First-principles data

Crystal	Space group	Case	Theory	Result
IrNiO4	-	slab model of the (001) surface, film thickness ~10 Å, plane indexed on the ordered lattice	GGA-PBEsol	lattice parameter a 4.279 Å; lattice constant b 5.385 Å; average nearest-neighbour interatomic distance 1.861 Å; thickness excluding van der Waals radii 9.081 Å
La3Au2As4	C2/m	-	HSE	calculated energy gap 0.0 eV
orthorhombic CsAgCl2(001) slab	-	11.1-Å-thick slab	r²SCAN	E_vac − E_VBM 5.7 eV
monoclinic NbW2Mo8(100) slab	C2/m, #12	16.8-Å-thick slab	SOGGA	N(E) within ~0.2 eV of EF 0.722 states/eV per atom